With r2SCAN, we obtain for rhombohedral Pt$_9$YSr$_2$ (R-3m) a C$_{abs}$/V of a small sphere in water (400–700 nm) of 16 μm²/μm³ and a C$_{abs}$/V of a small sphere in water (700–1350 nm) of 4.3 μm²/μm³.
With r2SCAN, we obtain for Cu2CoSe4 (C2/m) a C$_{abs}$/V of a small sphere in water (400–700 nm) of 23 μm²/μm³ and a C$_{abs}$/V of a small sphere in water (700–1350 nm) of 4.4 μm²/μm³.
Calculations on orthorhombic AgBa$_2$Si$_3$ (Fmmm) with r2SCAN yield a C$_{abs}$/V of a small sphere in water (400–700 nm) of 11 μm²/μm³ and a C$_{abs}$/V of a small sphere in water (700–1350 nm) of 5.8 μm²/μm³.
With r2SCAN, we obtain for tetragonal InNi$_2$CoC (P4/mmm) a C$_{abs}$/V of a small sphere in water (400–700 nm) of 17 μm²/μm³ and a C$_{abs}$/V of a small sphere in water (700–1350 nm) of 6.1 μm²/μm³.
Calculations on trigonal Ti$_4$Ge$_2$CO (P-3m1) with r2SCAN yield a C$_{abs}$/V of a small sphere in water (400–700 nm) of 16 μm²/μm³ and a C$_{abs}$/V of a small sphere in water (700–1350 nm) of 4.8 μm²/μm³.
Calculations on orthorhombic AlCa (Pbcm) with r2SCAN yield a C$_{abs}$/V of a small sphere in water (400–700 nm) of 22 μm²/μm³ and a C$_{abs}$/V of a small sphere in water (700–1350 nm) of 5.1 μm²/μm³.
Calculations on rhombohedral Au$_{17}$La$_2$ (R-3m) with r2SCAN yield a C$_{abs}$/V of a small sphere in water (400–700 nm) of 23 μm²/μm³ and a C$_{abs}$/V of a small sphere in water (700–1350 nm) of 4.1 μm²/μm³.
Calculations on tetragonal Ga$_2$RhNiLa (P4/nmm) with r2SCAN yield a C$_{abs}$/V of a small sphere in water (400–700 nm) of 20 μm²/μm³ and a C$_{abs}$/V of a small sphere in water (700–1350 nm) of 5.7 μm²/μm³.